crystal & system & functional & remark & result \\
\hline
otherwise unpassivated Ge(001)-(2×1) & reaction In(CH3)2* → InCH3* + CH3* (decomposition of an adsorbed fragment; the group's CH3 moves to a surface Ge atom that is bonded to its site, and its In atom bonds to a surface Ge atom that is two bonds from its site) at neighbouring atoms of two dimers in one row (Ge-In(CH3)2 and Ge-CH3), 2.56 nm² slab cell & r2SCAN+rVV10 & the surface rearranged as it relaxed & bond distance of the new C-Ge bond in the product state 1.97 Å; bond distance of the new In-Ge bond in the product state 2.75 Å \\
otherwise unpassivated Si(001)-(2×1) with Ge in the topmost layer & reaction SiH2CH3* → SiH2* + CH3* (decomposition of an adsorbed fragment; the group's CH3 moves to a surface Ge atom that is two bonds from its site, and its Si atom bonds to a surface Ge atom that is two bonds from its site) at the two atoms of one dimer (Ge-SiH2CH3 and Ge-H), 2.36 nm² slab cell & r2SCAN+rVV10 & a state with two lone dangling bonds may have a lower, spin-polarized form & bond distance of the new C-Ge bond in the product state 1.96 Å; bond distance of the new Si-Ge bond in the product state 2.44 Å \\